Task: estimate the rVV10 result for HfTiN2Br2 [P2/m].
Answer: hole mass (harmonic mean over directions) 0.974 m_e, shear modulus (Hill average) 22.48 GPa, Young's modulus (Hill average) 59.51 GPa, highest zone-centre vibration of the computed cell 677.3 cm⁻¹, energy of mixing from TiNBr and HfNBr in the R-3m structure 14.09 meV/atom and Poisson's ratio (Hill average) 0.324

Task: estimate the r2SCAN result for YHf2NbO8 [I-4].
Answer: hole mass (harmonic mean over directions) 1.919 m_e

Q: What does PBEsol give for K$_{4}$ZnSb$_{2}$ [R$\bar{3}$m] (remark: doubtful)?
A: The hole mass (harmonic mean over directions) is 1.629 m_e.

Task: estimate the PBEsol result for K2TiBr4Cl2 [I4/mmm] (remark: doubtful).
Answer: hole mass (harmonic mean over directions) 0.986 m_e

Q: What does r2SCAN give for Sn$_{3}$CdSSe$_{3}$ [R3m] (remark: doubtful: the gap is so narrow that the bands may be inverted)?
A: The hole mass (harmonic mean over directions) is 0.337 m_e.

Q: What does WC give for AgScPbO4 [I-4] (remark: doubtful: it relaxed to a cell whose proportions differ from the given one's by over 8%)?
A: The hole mass (harmonic mean over directions) is 3.817 m_e.

Task: estimate the WC result for MgTlBi [F$\bar{4}$3m] (remark: doubtful).
Answer: hole mass (harmonic mean over directions) 0.123 m_e

Task: estimate the r2SCAN result for NaAgTiF$_{6}$ [P312] (remark: doubtful).
Answer: hole mass (harmonic mean over directions) 8.621 m_e